Q: What does RPBE//r2SCAN+rVV10 give for the reaction O-H* + Al2Cl6 → O-Al2Cl5* + HCl (first ligand exchange) on hydroxylated α-Al₂O₃(0001), with 15.3 bridging OH per nm² (calculated in a cell of 1.37 square nanometers) (remark: r2SCAN+rVV10 missed its lab check on barriers; a barrierless path may exist; a higher saddle may lie on the way; other bonds change too; the path ends above the lowest product, and the step's own rise may be far lower)?
A: The effective barrier with desorption included (largest climb from any state to a later one along the reaction path) is 1.06 eV.

Task: estimate the HSE06-D3(BJ)//r2SCAN+rVV10 result for the reaction O-H* + SiH(NMe2)3 → O-SiH(NMe2)2* + HNMe2 (first ligand exchange) on monoclinic HfO₂(1̄11) hydroxylated to 2.3 terminal OH/nm² and 2.3 bridging OH/nm² (calculated in a cell of 1.31 square nanometers).
Answer: theoretical thin-slab Eg including surface states prior to reaction 5.93 eV, vacuum-referenced highest occupied level of the unreacted slab -7.75 eV and slab LUMO energy relative to vacuum before the reaction step -1.82 eV

Task: estimate the rev-vdW-DF2 result for the band of the bend of OH bonded to Al and Hf (the higher in wavenumber of 2 such; one mode per cell) at the reacting site after the step O-H* + HfCl4 → O-HfCl3* + HCl on AlN(10-10), with one OH on each top Al and one H on each top N (0.9 nm² cell) (remark: not checked against measurements; the product may have lower forms).
Answer: integrated IR absorption intensity per cell, polarised along the surface normal 48 km/mol

Q: What does harmonic transition-state theory on RPBE//rev-vdW-DF2 give for the reaction CCHCHCHCCC* → CCHCHCHC* + C2* on Al/Ru-terminated RuAl(110)?
A: The log10 k_fwd (s⁻¹) at 200 °C is 5.7, the log10 k_fwd (s⁻¹) at 300 °C is 6.9, the log10 k_fwd (s⁻¹) at 400 °C is 7.9 and the log10 of the backward rate constant in site⁻¹ s⁻¹ at 300 °C and unit coverages is 5.6.

Task: estimate the r2SCAN on r2SCAN+rVV10 geometries result for a surface O atom (bonded to H and 2 Y; donating an H bond to O; 0.1 Å above the adsorbate-free surface's top heavy atom) beside reacted acetylacetone (enol) (split into C5H7O2 (on Y) and H (on O)) on hydroxylated bixbyite Y2O3(111), with 3.1 bridging OH per nm² (coverage 0.52 per nm²) (remark: other products may be lower).
Answer: net Bader charge of the oxygen atom in the ground state -1.40 e and final-state Bader charge of O, including the core-hole charge -0.83 e

Task: estimate the DFT-r2SCAN result for heavily doped CdTe (F-43m) with 3.12% substitution of Te by Cl ([Cl] = 4.5×10²⁰ cm⁻³) (regular array of uncharged dopant atoms, r2SCAN+rVV10-optimized cell of the undoped host, spin-orbit effects omitted) (remark: the same calculation in HSE06 missed its lab check).
Answer: Burstein–Moss shift ΔEBM (undoped host, rigid bands, same electron concentration) 1.109 eV, optical effective mass for the same electron doping modeled by a rigid Fermi-level shift in the undoped host 0.360 m₀ and unscreened free-carrier plasma energy from rigid filling of the undoped host's conduction bands to the same electron concentration 1.31 eV

Q: What does DFT-r2SCAN give for the vacancy–O complex (Va_F–O_F) in fluorite calcium fluoride (charge -1, C2v symmetry, atom: the defect's O, with 4 Ca as neighbours)?
A: The Einstein frequency along the stiffest axis (all other atoms fixed) is 428 cm⁻¹, the second-highest vibrational wavenumber from the single-atom partial Hessian (all other atoms frozen) is 409 cm⁻¹ and the Einstein-oscillator wavenumber ν̃_E for one atom vibrating along its axis of smallest force constant in an otherwise rigid lattice is 387 cm⁻¹.

Q: What does r2SCAN molecular dynamics give for the recoil ejection of MoS from the surface of initially bare Mo(110), then modified (added S: 7.2 per nm²) (kick along the outward normal to the group MoS as a whole with ligands that it shared with its neighbours, which has 10 Mo-Mo, 1 Mo-S and 3 S-Mo bonds to the surface and whose Mo lies 1.72 Å below the highest atom, 0.84 nm² cell at 0 K) (remark: not checked against measurements)?
A: The kinetic energy left in the outward centre-of-mass motion of MoS once free of the surface, estimated for a recoil of 11.58 eV is 0.50 eV and the kinetic energy left in the outward centre-of-mass motion of MoS once free of the surface, estimated for a recoil of 14.6 eV is 3.70 eV.

Q: What does DFT-r2SCAN give for carbon on the phosphorus sublattice at the In-core 30° Shockley partial dislocation in indium(III) phosphide (InP) in F4̄3m, #216 (Burgers vector 1/6⟨112⟩, line along ⟨110⟩, glide plane (111), core structure: glide set, with its core atoms paired along the line, one defect per 16.7 Å of line) (remark: this method missed its lab check in Si; includes the potential of a charged line, which depends on the cell)?
A: The binding energy to the dislocation, positive if they attract, Fermi level 65% of the way up the gap, charge +1 at the core and -1 in the bulk is 0.48 eV and the Eb to the dislocation (q = -1, Eb > 0 attractive) is 0.04 eV.

Q: What does DD-RSH-CAM give for Ag on Ge's site in α-GeSe in Pnma (remark: a further charge may be stable; this method missed its lab check)?
A: The most positive thermodynamically stable charge state is 0.00 e and the lowest thermodynamically stable charge state is -1 e.

Q: What does TASK give for an O vacancy near the interface of SiO2 on relaxed Si0.25Ge0.75(001) (0.5 Å into the amorphous SiO2 from interface 2, at a site bonded to 2 Si) (remark: one site in one model; shallow levels aren't counted)?
A: The stable charge state q for EF anywhere in the Si₀.₂₅Ge₀.₇₅ band gap is 0.00 e.

Q: What does ωB97M-V/SMD//B3LYP-D4 give for the aqueous cleavage of the Si-C bond of SiF3-CH=CH2 (a cluster model of a low-k film, as made or after a plasma) by F⁻ (3 additional explicit water molecules, 1 M etchant, associative mechanism) (remark: this method missed its lab check)?
A: The Gibbs free energy barrier at 25 °C (largest rise from the reactants or any preceding minimum) is 113.0 kJ/mol, the log10 of the per-bond transition state theory rate in s⁻¹ at 25 °C in 1 M etchant is -7.0 and the log10 k_Eyring (second order, per bond, k in L mol⁻¹ s⁻¹, dilute limit, 25 °C) is -4.3.

Task: estimate the PBEsol on HSE06 geometries result for the vacancy–Sn complex (Va_Ga–Sn_Ga) in ZB gallium(III) arsenide (charge -1, spin 1/2, about C1 symmetry, nucleus: As with 4 Ga at 2.45 to 2.48 Å, 4.07 Å from the atom with the most spin, the lower in isotropic coupling's size of 2 such) (remark: probably depends on the cell's size; sensitive to the k-mesh).
Answer: spin density integrated over the atom's Voronoi cell 0.033 electrons

Task: estimate the DFT-HSE06 result for N on O's site near the interface of amorphous Al2O3 on amorphous InGaZn4O7 (1.0 Å into the amorphous InGaZn4O7 from interface 1, at a site bonded to 1 Al + 2 Ga + 1 Zn) (remark: one site in one model; a metastable level; a nearby site is lower; a lower state of another sort isn't counted; includes a wider rearrangement of the stack; not converged with the cell's size; an unsure charge correction; this method missed its lab check).
Answer: (+5/+4) charge transition level above the a-InGaZn₄O₇ VBM 1.20 eV, E_CBM(a-InGaZn₄O₇) − ε(+5/+4) 1.28 eV, (+5/+4) charge transition level above the a-Al₂O₃ VBM 1.02 eV and E_CBM(a-Al₂O₃) − ε(+5/+4) 4.42 eV

Task: estimate the rev-vdW-DF2 result for HI(ads) → H(ads) + I(ads) on Ir(111) at 13.6 nm⁻² F precoverage (1.03 nm² of surface per periodic cell) (remark: not checked against measurements; an adsorbed state may be short-lived).
Answer: reaction energy E_rxn, non-interacting separate adsorbates -0.55 eV

Task: estimate the DFT-PBEsol result for the band of the bend of NH bonded to Ga and Hf (one mode per cell) at the reacting site after the step N-H* + HfCl4 → N-HfCl3* + HCl on GaN(10-10), with one NH2 on each top Ga and one H on each top N (1.0 nm² cell) (remark: the product may have lower forms).
Answer: wave number (harmonic) 995 cm⁻¹